r²SCAN+U predicts that CrF2 (Pbam) has a density of 3.67 g/cm³ and an energy above competing phases of 45 meV/atom. In the lab, CrF2 (monoclinic, P21/c) shows a density of 3.79 g/cm³.
r²SCAN+U+rVV10 gives tetragonal V2OBr2 (I4/mmm) a density of 4.61 g/cm³ and an energy above competing phases of 202 meV/atom.
r²SCAN predicts that orthorhombic SrNiGe2 (Cmcm) has a density of 6.13 g/cm³, an energy above competing phases of -8 meV/atom, a cohesive energy of 4.10 eV/atom and a states at Fermi level of 0.51 per eV per atom.
GGA-PBE predicts that orthorhombic Rb2ScBr3Cl2 (Fmm2) has a density of 2.65 g/cm³, an energy above competing phases of 31 meV/atom and a cohesive energy of 3.48 eV/atom.
r²SCAN predicts that triclinic LiB2F7 (P-1) has a density of 2.24 g/cm³ and a cohesive energy of 5.11 eV/atom.
r²SCAN+U gives Sr2BiFeO6 (C2/m) a density of 6.72 g/cm³ and an energy above competing phases of -13 meV/atom.
r²SCAN gives trigonal Li3DyS3 (P-31m) a density of 3.48 g/cm³ and an energy above competing phases of 41 meV/atom.
GGA-PBE gives Mg3Au2In3 (P4/mmm) a density of 7.69 g/cm³, an energy above competing phases of 13 meV/atom, a cohesive energy of 2.52 eV/atom and a states at Fermi level of 0.36 per eV per atom.
r²SCAN predicts that Rb3LiSb4O12 (R3) has a density of 4.74 g/cm³.
r²SCAN+U predicts that triclinic K5V10O4F17 (P1) has a density of 3.73 g/cm³ and an energy above competing phases of 56 meV/atom.
r²SCAN predicts that Ag3F (R-3m) (no spin) has a density of 9.25 g/cm³, a cohesive energy of 3.00 eV/atom and a states at Fermi level of 0.154 per eV per atom.
r²SCAN gives monoclinic KPbO(BO3) (P2_1/m) a density of 5.21 g/cm³, an energy above competing phases of 11 meV/atom and a cohesive energy of 4.85 eV/atom.